Computed values

## ordered Sn0.25Si0.75Pb (Amm2, orthorhombic)
MACE-MPA-0 (machine-learned potential) results
remark: doubtful: the cell and its end members may not have kept one structure
energy of mixing from Sn5Si3 and Pb5Si3 in the Amm2 structure: 15.13 meV/atom

## ordered Sn1.5Si1.5Pb (Amm2, orthorhombic)
r2SCAN+SOC results
remark: doubtful: the cell and its end members may not have kept one structure
energy of mixing from Sn5Si3 and Pb5Si3 in the Amm2 structure: 22.01 meV/atom

## Pb3Sn2Si3 (Amm2, orthorhombic)
HISS results
remark: doubtful: the cell and its end members may not have kept one structure
energy of mixing from Sn5Si3 and Pb5Si3 in the Amm2 structure: 27.05 meV/atom